| compound | case | method | remark | result |
|---|---|---|---|---|
| aqueous-phase Sn–O bond breaking by the HF2⁻ anion in tin silicate modeled by the Sn(OH)3-OSi(OH)3 cluster | 3 additional explicit H₂O, etchant at 1 mol L⁻¹, path starting with binding of the new group at the metal center | ωB97M-V/SMD//B3LYP-D4 | this method missed its lab check; the metal has fewer neighbors than in many solids, so may react far more easily than its film; the metal may hold too few waters; ωB97M-V's barriers on metals are below measured ones; forms with a further bridge, which can be much lower, were left out | Gibbs energy barrier at 25 °C (largest rise from the reactants or any minimum reached first) 46.0 kJ/mol; log10 of the Eyring rate per bond in s⁻¹ (25 °C, 1 mol/L of etchant) 4.7 |
| Sn-O bond breaking by HCl(aq) in SnO2 modeled as a Sn(OH)F2-OSn(OH)3 cluster | pathway with the new ligand coordinating to the metal first, 3 additional explicit waters, preformed etchant complex at 1 mol/L | ωB97M-V/SMD//B3LYP-D4 | this method missed its lab check; the metal has fewer neighbors than in many solids, so may react far more easily than its film; the metal may hold too few waters; ωB97M-V's barriers on metals are below measured ones; forms with a further bridge, which can be much lower, were left out | Gibbs energy barrier at 25 °C (largest rise from the reactants or any minimum reached first) 57.0 kJ/mol; log10 of the Eyring rate per bond in s⁻¹ (25 °C, 1 mol/L of preassociated etchant) 2.8 |